First-principles data

Formula	Symmetry	System	Theory	Remark	Result
orthorhombic AgCu2Br3	Cmcm, no. 63	-	AM05	doubtful: it relaxed to a cell whose proportions differ from the given one's by over 8%	harmonic mean of the directional hole effective masses 6.364 mₑ
fluorite-type SrCl2	Fm-3m, no. 225	-	PBE	-	harmonic mean of the directional hole effective masses 1.115 mₑ
orthorhombic Cs4Cl3Br	Pmmm, no. 47	-	RPBE	-	harmonic mean of the directional hole effective masses 1.171 mₑ
NaLiTaNbO6	C2	-1.5% uniaxial strain along [001], other dimensions held	PBE	-	harmonic mean of the directional hole effective masses 1.944 mₑ; E_strained − E_unstrained 1.207 meV atom⁻¹; tension-positive uniaxial stress -1.546 GPa